DFT results

Calculations on Cu2HfI6 (C2, monoclinic) with r2SCAN+rVV10 yield a mass per unit volume of 6.01 g cm⁻³, an energy relative to competing phases of 38 meV/atom and a cohesive energy per atom of 3.25 eV per atom.

Calculations on Ca2Sc3CO4 (I4/mmm, tetragonal) (non-spin-polarized) with DFT (r2SCAN) yield a mass per unit volume of 3.90 g cm⁻³, a cohesive energy per atom of 6.28 eV per atom and a N(EF) of 0.154 per eV per atom.